DFT results

Calculations on N on C's site next to O on C's site in 4H-SiC (P63mc) (4H polytype, charge -1, on the C site with 4 Si at 1.89 Å and the C site with 4 Si at 1.88 to 1.90 Å) with r2SCAN (remark: such values missed their lab check) yield an initial-state C 1s core-level shift ΔE<sub>B</sub> with respect to the perfect crystal for the atom at 4.3 Å from the defect centre of -0.64 eV and an initial-state C 1s core-level shift ΔE<sub>B</sub> with respect to the perfect crystal for the atom at 4.6 Å from the defect centre of -0.32 eV.